When NiCoB (Fmmm, #69) is calculated with DFT-PBE, the unit-cell parameter a is 4.209 Å, the lattice parameter b is 7.006 Å, the lattice parameter c is 7.070 Å, the D_calc is 8.183 g cm⁻³, the average nearest-neighbour interatomic distance is 2.122 Å and the smallest interatomic separation is 2.105 Å.